Compound  Symmetry  System  Theory  Result
beta-Ti₃Au  -  sodium-on-gold substitution (Na_{Au}), on 1 of 8 sublattice sites  r2SCAN  lattice constant a 5.112 angstrom; ⟨d_NN⟩ (dopant site, 12-fold coordination) 2.951 angstrom; atomic volume change ΔΩ/Ω_0 1.681 %
Al₈N₇P  Cm  -  r2SCAN  lattice constant a 21.34 angstrom; lattice constant b 3.197 angstrom; unit cell dimension c 5.551 angstrom
MgCd₂Se₃  Cm  sulfur-on-selenium substitution (S_{Se}) (site 2 of 6), on 1 of 12 sublattice sites  r2SCAN  lattice constant a 22.21 angstrom; lattice constant b 4.282 angstrom; unit cell dimension c 7.405 angstrom; ⟨d_NN⟩ (dopant site, 4-fold coordination) 2.545 angstrom; atomic volume change ΔΩ/Ω_0 -1.096 %
body-centered cubic Au  -  beryllium at a substitutional site (Be_{Au}), on 1 of 32 sublattice sites  r2SCAN  lattice constant a 3.265 angstrom; ⟨d_NN⟩ (dopant site, 8-fold coordination) 2.608 angstrom; atomic volume change ΔΩ/Ω_0 -1.229 %
AgZn₂BO₄  I4̄2m  -  r2SCAN  lattice constant a 4.761 angstrom; unit cell dimension c 7.361 angstrom; ρ_calc 6.238 g/cc; mean nearest-neighbor separation 1.722 angstrom; shortest interatomic distance d_min 1.488 angstrom
Ti₃PdAl₂  Cmmm  indium-on-palladium substitution (In_{Pd}), on 1 of 6 sublattice sites  r2SCAN  lattice constant a 3.873 angstrom; lattice constant b 11.86 angstrom; unit cell dimension c 4.160 angstrom; ⟨d_NN⟩ (dopant site, 12-fold coordination) 2.870 angstrom; atomic volume change ΔΩ/Ω_0 1.411 %
Ca₄IrPt  C2/c  -  r2SCAN  lattice constant a 9.147 angstrom; lattice constant b 13.28 angstrom; unit cell dimension c 6.327 angstrom; ρ_calc 5.652 g/cc; mean nearest-neighbor separation 2.915 angstrom; ∠(a, c) of the conventional cell 123.1 °
Sb₈Se₃  C2/m  -  r²SCAN+rVV10  lattice constant a 7.283 angstrom; lattice constant b 4.222 angstrom; unit cell dimension c 21.11 angstrom; ρ_calc 6.237 g/cc; mean nearest-neighbor separation 2.884 angstrom; mean interatomic distance between selenium and its 3 nearest neighbouring atoms 2.895 angstrom